Computed values

Within Hartree-Fock, zinc substituting for gallium (ZnGa) (site 2 of 8) in Ga8Se5S3 (P3m1, no. 156) (site fraction 1/24) is found to have a computed HOMO-LUMO gap of 5.214 eV.
Within r2SCAN+D3(BJ), a neutral tin-on-aluminum antisite (SnAl) in Ba3Al2Sn3 (P21/m, no. 11) (cell size N_atoms = 32) is found to have a computed HOMO-LUMO gap of 0.000 eV.
A neutral vacancy on the arsenic sublattice (VAs) (next to 4 In) in In5Ga3As8 (P3m1, no. 156) (cell size N_atoms = 32) was studied in r2SCAN, where its computed HOMO-LUMO gap equals 0.000 eV.
Within HSE06, tellurium substituting for antimony (TeSb) (next to 3 Al and 1 Ga) in Ga3Al5As6Sb2 (Cm, no. 8) (site fraction 1/6) is found to have a computed HOMO-LUMO gap of 0.000 eV.